Calculated properties

The ligand transfer F* + AlCl(CH3)2 → CH3* + AlFCl(CH3), which hands CH3 to a top Ga atom (originally bonded to 3 F and 2 O; already with 1 CH3 in place of as many F) on fluorinated β-Ga<sub>2</sub>O<sub>3</sub>(010) with 11.6 F/nm² (1.37 nm² cell) was studied in r2SCAN+rVV10 (remark: the ligand ends on another atom; the surface is metastable, as it has a lower form), where its C-Ga distance in the product between the atoms that were meant to bond equals 3.70 Å.